Calculated properties

At the optB88-vdW level, TaNbVW9 intermetallic in Imm2, No. 44 shows a density of states within about 0.4 eV of the Fermi energy of 0.445 states/eV per atom.